First-principles data

formula  symmetry  system  functional  remark  γ_surf [J m⁻²]
Ca5As4P4  C2/m  (010) surface, 18.1 Å film  DFT-HSE06  -  0.58
K1 P3 Zn4(11-20)  R-3m, rhombohedral  8.0 Å film  DFT-PBEsol  -  0.54
La1 Mg1 Pd2 Zn1(100)  I-4m2, tetragonal  4.0 Å film  PET-OMat-S (machine-learned potential)  -  0.91
HfPd3  R-3m  (0001) surface, 4.6 Å film  PET-MAD-S 1.6 (machine-learned potential)  -  1.74
Mg2ScZn  I4/mmm  (100) surface, 6.8 Å film  SOGGA  doubtful: it includes the strain energy of another functional's geometry  1.24
Nb5Mo3  P4/mmm  (110) surface, 4.5 Å film  DFT-r2SCAN  -  2.62
Co2 In1 Nb2(101)  P4/mbm, tetragonal  5.6 Å film  DFT-r2SCAN  -  2.11
SrNbO3  I4/mcm  (100) surface, 11.3 Å film  MACE-MPA-0 (machine-learned potential)  -  0.99
C6 Hf2 Nb3 Ti1(100)  C2/m, monoclinic  14.3 Å film  DFT-PBEsol  -  3.68
SrCo2GeP  I4mm  (100) surface, 7.5 Å film  DFT-PBEsol  -  1.42
NaCd2InS4  I-42m  (100) surface, 15.1 Å film  r2SCAN+SOC  doubtful: it includes the strain energy of another functional's geometry  0.61
Sc1 Se1(11-20)  P-6m2, hexagonal  5.4 Å film  DFT-PBEsol  -  1.03
Pb4SSe2Te  C2/m  (001) surface, 21.3 Å film  DFT-r2SCAN  -  0.41
Co5 Mn1(101)  P4/mmm, tetragonal  7.1 Å film  DFT-HSE06  doubtful: it includes the strain energy of another functional's geometry  2.22
C4 Hf1 Si2 Ta1(11-20)  P3m1, trigonal  4.9 Å film  DFT-PBEsol  -  2.04
Ga1 Rh3 Sc2(10-10)  P-3m1, trigonal  11.4 Å film  DFT-HSE06  doubtful: it includes the strain energy of another functional's geometry  2.07
F4 La2 S2 Sr1(100)  I4/mmm, tetragonal  8.0 Å film  MS0  doubtful: it includes the strain energy of another functional's geometry  0.68
Cu2 Ga2 Y1(100)  P4/nmm, tetragonal  8.1 Å film  DFT-HSE06  doubtful: it includes the strain energy of another functional's geometry  1.35
Co1 Mo1 P1(100)  Pnma, orthorhombic  5.7 Å film  SevenNet-l3i5 (machine-learned potential)  -  2.30
NaBeP  P63/mmc  (11-20) surface, 7.3 Å film  DFT-r2SCAN  -  1.01
PtPd4Cu4  I4/mmm  (110) surface, 11.4 Å film  DFT (LDA)  doubtful: it includes the strain energy of another functional's geometry  2.18
Ag1 Ga2 Pd8(110)  C2/m, monoclinic  7.6 Å film  DFT-r2SCAN  -  1.57
Ge1 Ti1 Zr1(001)  I4/mmm, tetragonal  14.8 Å film  PET-OMat-S (machine-learned potential)  -  1.41
Bi1 Cu1 Pt1 S3(001)  P2_12_12_1, orthorhombic  18.7 Å film  vdW-DF2  doubtful: it includes the strain energy of another functional's geometry  0.32
BaAg2InSe4  I-42m  (100) surface, 3.6 Å film  DFT-PBEsol  -  0.38
In4PAs3  R-3m  (11-20) surface, 7.9 Å film  DFT-HSE06  doubtful: it includes the strain energy of another functional's geometry  0.50
Sc2AgGa2  P4/mbm  (100) surface, 10.1 Å film  DFT-HSE06  doubtful: it includes the strain energy of another functional's geometry  1.57
Ag1 Al1 Cu2(110)  P4mm, tetragonal  10.9 Å film  r2SCAN+D3(BJ)+SOC  doubtful: it includes the strain energy of another functional's geometry  1.63
Au1 Ni1(001)  P4/nmm, tetragonal  13.9 Å film  DFT (LDA)  -  1.33
Cu1 Ge2 P3(010)  Imm2, orthorhombic  11.3 Å film  DFT (LDA)  doubtful: it includes the strain energy of another functional's geometry  1.10
CrRh2  Cmcm  (010) surface, 13.7 Å film  DFT-PBEsol  -  3.15
ordered Mg0.5Cd0.5S0.5Se0.5(010)  Cm, monoclinic  10.4 Å film  DFT (LDA)  doubtful: it includes the strain energy of another functional's geometry  0.50